DFT results

compound & symmetry & theory & remark & result \\
\hline
Ag2CaGeS4 & I-42m & LDA & doubtful: it includes the strain energy of another functional's geometry & ΔHf -0.78 eV per atom \\
C4H12I4N2 & P-1 & PBEsol & without LO-TO splitting & highest phonon wavenumber at q = 0 (without LO–TO splitting) 3042 cm⁻¹ \\